{"formula": "the gas-phase dissociative electron attachment e⁻ + SiI2 → SiI + I⁻", "xc": "PBE0-D3(BJ)//ωB97X-D3(BJ)", "remark": "not checked against measurements", "thermochemical reaction threshold ΔE(0 K) [eV]": -0.09}
{"formula": "gas-phase ion-pair formation e⁻ + InH(OiPr) → In(OiPr)⁺ + H⁻ + e⁻", "xc": "B2GP-PLYP-D3(BJ)//ωB97X-D3(BJ)", "remark": "not checked against measurements", "thermochemical reaction threshold ΔE(0 K) [eV]": 8.49}
{"formula": "gas-phase dissociative ionization e⁻ + C5Me5H → C9H13⁺ (SMILES CC1=C(C)C(C)=C(C)[CH]1) + CH3 + 2 e⁻", "case": "parent molecule: pentamethylcyclopentadiene", "xc": "B2GP-PLYP-D3(BJ)//ωB97X-D3(BJ)", "remark": "this method's mean absolute error is over its lab check's limit; a ground state's spin is unsure", "thermochemical reaction threshold ΔE(0 K) [eV]": 9.85}
{"formula": "the gas-phase ion-pair formation e⁻ + V(O)H2 → VH2⁺ (rearranged) + O⁻ + e⁻", "xc": "ωB97M-V//ωB97X-D3(BJ)", "remark": "not checked against measurements; unsure, as CCSD(T) disagrees", "thermochemical reaction threshold ΔE(0 K) [eV]": 11.33}
{"formula": "gas-phase dissociative electron attachment e⁻ + SnHMe2 → SnMe2 + H⁻", "xc": "CCSD(T)//ωB97X-D3(BJ)", "remark": "not checked against measurements", "thermochemical reaction threshold ΔE(0 K) [eV]": 1.20}
{"formula": "the gas-phase dissociative ionization e⁻ + Ni(PH3) → Ni + PH3⁺ + 2 e⁻", "xc": "CCSD(T)//ωB97X-D3(BJ)", "remark": "not checked against measurements; some of this molecule's thresholds have a large triples correction", "thermochemical reaction threshold ΔE(0 K) [eV]": 11.12}
{"formula": "polar dissociation of an isolated FeI(CO)4 molecule to FeI(CO)3⁻ and CO⁺ by electron impact", "xc": "r2SCAN-D4//ωB97X-D3(BJ)", "remark": "not checked against measurements; the double hybrid and the other functionals disagree; a ground state's spin is unsure", "thermochemical reaction threshold ΔE(0 K) [eV]": 12.25}
{"formula": "reaction SiCl2I2(g) + e⁻ → SiCl2I⁻(g) + I(g)", "xc": "B2GP-PLYP-D3(BJ)//ωB97X-D3(BJ)", "remark": "not checked against measurements", "thermochemical reaction threshold ΔE(0 K) [eV]": -0.01}
{"formula": "dissociative attachment process e + NiHBr → Br⁻ + NiH in the gas phase", "xc": "CCSD(T)//ωB97X-D3(BJ)", "remark": "not checked against measurements", "thermochemical reaction threshold ΔE(0 K) [eV]": -0.46}
{"formula": "gas-phase dissociative electron attachment e⁻ + YH(vinyl)2 → Y(vinyl)2⁻ + H", "xc": "r2SCAN-D4//ωB97X-D3(BJ)", "remark": "not checked against measurements", "thermochemical reaction threshold ΔE(0 K) [eV]": 2.51}
{"formula": "gas-phase dissociative ionization e⁻ + SiMeF3 → SiF3 + CH3⁺ + 2 e⁻", "xc": "CCSD(T)//ωB97X-D3(BJ)", "remark": "not checked against measurements", "thermochemical reaction threshold ΔE(0 K) [eV]": 14.18}
{"formula": "the gas-phase ion-pair formation e⁻ + SiBr(OMe) → SiBr⁺ + OCH3⁻ + e⁻", "xc": "PBE0-D3(BJ)//ωB97X-D3(BJ)", "remark": "not checked against measurements", "thermochemical reaction threshold ΔE(0 K) [eV]": 10.53}